Simulation summary

Task: estimate the hybrid DFT (HSE06) result for bismuth gallium oxide (BiGaO3) in #161.
Answer: electronic permittivity 5.11, lowest optical vibration at Γ 76 cm⁻¹ and highest vibration at Γ, with the longitudinal shift 703 cm⁻¹

Q: What does hybrid DFT (HSE06) give for barium strontium magnesium nitride (BaSrMg4N4) in #164?
A: The calculated band gap is 2.0 eV.